4H-SiC (P63mc), interstitial C next to interstitial N, 4H polytype, charge 0, spin 1/2, about C1 symmetry, nucleus: C with 1 C at 1.43 Å and 3 Si at 1.85 to 1.90 Å, 1.43 Å from the atom with the most spin; HSE06 (remark: this charge is never the stable one); principal ¹³C hyperfine value (smallest in size): 1.90 MHz; principal ¹³C hyperfine value (middle in size): -16.9 MHz; principal ¹³C hyperfine value (largest in size): -19.1 MHz; core-polarization part of the isotropic ¹³C hyperfine coupling: -4.83 MHz
C (Fd-3m), interstitial H, charge 0, spin 1/2, about D3d symmetry, nucleus: C with 4 C at 1.48 to 1.55 Å, 1.48 Å from the atom with the most spin, mean of 6 alike; HSE06; principal ¹³C hyperfine value (smallest in size): -15.0 MHz; principal ¹³C hyperfine value (middle in size): -16.4 MHz; principal ¹³C hyperfine value (largest in size): -17.5 MHz; core-polarization part of the isotropic ¹³C hyperfine coupling: 2.16 MHz